## LiCdSb in #186
DFT-HSE06 results
calculated energy band gap: 0.70 eV